Simulation summary

[r²SCAN] CsNa2Sb (space group Fm-3m): cell volume per atom = 32.8 Å3/atom
[HSE06] ReAlSn (space group P4/nmm): calculated smallest direct gap = 1.260 eV
[r²SCAN] WIrCuAl3 (space group P2/m): density of electronic states g(E) within roughly 0.2 eV on either side of the Fermi level = 0.500 states/eV per atom, isotropically averaged Drude plasma energy = 4.091 eV, mean ρ0 × λ over crystal directions = 15.44 10⁻¹⁶ Ω m²
[WC] LaMgPtGe2 (space group I-4m2), on the lattice of SrMgPtGe2: density of electronic states g(E) within roughly 0.2 eV on either side of the Fermi level = 0.262 states/eV per atom
[PBEsol] MgSbS2Cl (space group C2/m): average high-frequency dielectric constant = 6.912, static refractive index n(0) averaged over directions = 2.629
[PBEsol] RhPtAl2 (space group I4/mmm) (remark: without LO-TO splitting): top zone-centre optical mode = 340 cm^-1
[PET-MAD-S 1.6 (machine-learned potential)] Sc3In2GaN6 (space group P3m1): C44 = 54.95 GPa, Poisson's ratio νH in the Hill approximation = 0.337, polycrystalline longitudinal elastic wave velocity vl = 6.419 km s⁻¹, aggregate shear-wave velocity VS = 3.184 km s⁻¹, ΘD (elastic) = 438.6 K
[WC] Y2HfN (space group Immm), on the lattice of Sc2HfN: density of electronic states g(E) within roughly 0.2 eV on either side of the Fermi level = 0.932 states/eV per atom, average Fermi velocity = 3.242 10⁵ m/s
[HSE06] Ti4CN (space group I-4m2) (remark: doubtful: it includes the strain energy of another functional's geometry): enthalpy of formation = -1.09 eV/atom
[r²SCAN] CaMgAuAl (space group Cmc2_1): cell volume per atom = 21.8 Å3/atom
[r2SCAN+rVV10] In2IClBr4 (space group P1): calculated smallest direct gap = 2.772 eV
[PET-OMat-S (machine-learned potential)] eta-Ti3N2: cell volume per atom = 11.3 Å3/atom